- Ni2Cu3 (R-3m): PET-OMat-S (machine-learned potential) volume 11.3 Å³ per atom
- B4N3P (R-3m), sheet, 2 layers: HSE06@PBE calculated band gap 4.04 eV